Calculated properties

According to r²SCAN, SrPt3O6 (space group C2/m, monoclinic) has a net magnetic moment μ of 0.00 μB/atom.
At the r²SCAN+rVV10 level, MgAl2SnSb4 (space group I-4, tetragonal) shows a theoretical E_g^dir of 0.68 eV.
At the r²SCAN+rVV10 level, wurtzite CdTe (space group P63mc) shows a shear modulus of elasticity of 13 GPa and a Young modulus of 36 GPa. In experiments on CdTe (F-43m), the shear modulus is 14.2 GPa. In experiments on CdTe (cubic, F-43m), the Young's modulus is 36.52 GPa.
At the r²SCAN level, ReOs3Ir3 (space group Pbcm, orthorhombic) shows an incompressibility of 409 GPa.